Simulation summary

Crystal; Symmetry; System; Theory; Remark; Result
ScAl; Pm-3m; dissolved Cd, rich limits set by the pure elements or spontaneous vacancies, ignoring other compounds; r²SCAN; "this method missed its lab check; this route is in doubt"; "equilibrium activation energy of diffusion by Sc vacancies, from its most stable site (Sc-rich) 4.62 eV; equilibrium activation energy of diffusion by Al vacancies, from its most stable site (Sc-rich) 3.23 eV; equilibrium activation energy of diffusion by Sc vacancies, from its most stable site (Al-rich) 1.68 eV; equilibrium activation energy of diffusion by Al vacancies, from its most stable site (Al-rich) 4.23 eV"
amorphous SnO2; -; one H2 molecule, at one cell's lowest site, centred 1.91 Å from the nearest atom of the undisturbed glass, closest contact H to O 1.84 Å; rev-vdW-DF2 on r2SCAN+rVV10 geometries; "not checked against measurements; a learned potential made the glass; for the intact gas, which may also react with the glass"; solution energy (from the free gas, negative if bound) 0.47 eV
amorphous In-Ga-Zn oxide (In:Ga:Zn = 5:1:3); -; "In atom (bonded to 5 O; 3.00 Å from the defect) at an O vacancy (charge +2; the missing O was bonded to 3 In and 1 Zn; nearest metals Zn at 2.2 Å, In at 2.4 Å, In at 2.5 Å, In at 2.6 Å and In at 3.0 Å)"; r²SCAN; "such values missed their lab check, which had only other elements; a learned potential made the glass"; "quadrupole coupling C_Q of ¹¹⁵In 257 MHz; field-gradient asymmetry η 0.23"
F-modified hydroxylated m-HfO₂(-111) (2.3 terminal + 2.3 bridging OH/nm², 4.6 OH/nm² replaced by F); -; recoil ejection of HfF from the surface, kick along the outward normal to the group HfF as a whole with ligands that it shared with its neighbours, which has 5 Hf-O, 1 Hf-F and 1 F-Hf bonds to the surface and whose Hf lies 1.19 Å below the highest atom, 1.31 nm² cell at 0 K, one trajectory after a recoil of 19.54 eV, the departing fragment being the kicked atoms with any ligands that hung on them, less any that have broken away; r2SCAN molecular dynamics; may be off, as the trajectory didn't conserve energy well; "rise of the departing fragment (at 13.5 fs) 0.58 Å; rise of the departing fragment (at 24.76 fs) 1.01 Å; rise of the departing fragment (at 39.91 fs) 1.53 Å; rise of the departing fragment (at 57.35 fs) 2.04 Å; rise of the departing fragment (at 78.63 fs) 2.52 Å; rise of the departing fragment (at 112.2 fs) 3.02 Å"
CH₃CH₂OH(ad) → CH₂CH₂OH(ad) + H(ad) on Cp/Ru(0001) (Cp precoverage 1.9 × 10¹⁴ cm⁻²); -; 1.59 nm² cell; r2SCAN+rVV10//rev-vdW-DF2; "the same calculation in rev-vdW-DF2 missed its lab check on clean surfaces' barriers; the clean surface's cell may differ in width"; energy of the transition state less that on the clean surface, both relative to the gas 0.31 eV
amorphous ternary oxide containing indium and zinc in a mole ratio of 5 to 1; -; O atom (neighbours Zn at 1.92 Å (which has 4 O), In at 2.04 Å (4 O), In at 2.07 Å (5 O)), defect-free, quenched sample 4, 1 eV broadening, energy scale calibrated to ZnO's measured peak; LAK with a full core hole on r2SCAN geometries; "not checked against measurements; a learned potential made the glass"; "peak cross-section of the O K-edge absorption (1st of 4 peaks) 1.05 Mb; peak cross-section of the O K-edge absorption (2nd of 4 peaks) 0.57 Mb; peak cross-section of the O K-edge absorption (3rd of 4 peaks) 0.61 Mb; peak cross-section of the O K-edge absorption (4th of 4 peaks) 0.45 Mb"
IrSi; Pnma, orthorhombic; I at a vacancy trap on the Si sublattice, I next to 6 Ir and 4 Si, including the vacancy's formation, I taken from I2 gas, removed Si referred to the pure element; RPBE on rescaled r2SCAN geometries; not checked against measurements; "solution energy (without zero-point energy) 4.24 eV; solution energy (with zero-point energy from r2SCAN) 4.27 eV"
Bi_4 cluster supported on a MoSe₂ monolayer; -; unreacted with the surface; rev-vdW-DF2; "the same calculation in r2SCAN+rVV10 missed its lab check; the flat form isn't level"; energy of the heaped or upright form less the flat-lying form -1.61 eV
Rh; Fm-3m, cubic; decohesion at a (111) layer of nickel atoms substituting for rhodium, 4.0 Ni per nm² or 1 per 4 primitive cells of the plane, neutral cell, cut between atomic planes 2.19 Å apart; PBEsol on rescaled r2SCAN geometries; "not checked against measurements; may be of another magnetic state"; "change in the rigid work of separation per Ni atom (from the pure crystal's) -0.10 eV; peak traction (in rigid separation, estimated at r2SCAN's peak opening) 36.7 GPa; relative change in the peak traction (from the pure crystal's, estimated at r2SCAN's peak opening) -2.9 %"
HfS2; P-3m1; 1T polytype, in tension along [2-1-10], other stresses relaxed; optB88-vdW; "the same calculation in r2SCAN+rVV10 missed its lab check; in r2SCAN+rVV10 an instability sets in before the peak"; ideal tensile strength (first peak of the true stress) 18.6 GPa
bixbyite In2O3; Ia-3; P on O's site, charge +3, P relaxed off the site, like an interstitial beside a vacancy; HSE06; -; "distance from P to O (the 2 nearest O among the neighbors of P and of its starting site) 1.62 Å; stretching force constant between P and O (the 2 nearest O among the neighbors of P and of its starting site) 22.6 eV/Å²; distance from P to In (the nearest In among the neighbors of P and of its starting site) 2.43 Å; stretching force constant between P and In (the nearest In among the neighbors of P and of its starting site) 10.8 eV/Å²; distance from P to In (the 2nd nearest In among the neighbors of P and of its starting site) 2.71 Å; stretching force constant between P and In (the 2nd nearest In among the neighbors of P and of its starting site) 4.6 eV/Å²"
Al(C2H5)2(dmap) adsorbed on Al/Cu-terminated θ-CuAl2(101); -; dmap: 1-dimethylamino-2-propoxide; r2SCAN+rVV10//rev-vdW-DF2; the same calculation in rev-vdW-DF2 missed its lab check on binding energies; "harmonic free energy of adsorption at 10 Pa (200 °C) -0.34 eV; harmonic free energy of adsorption at 10 Pa (300 °C) -0.05 eV; harmonic free energy of adsorption at 10 Pa (400 °C) 0.24 eV"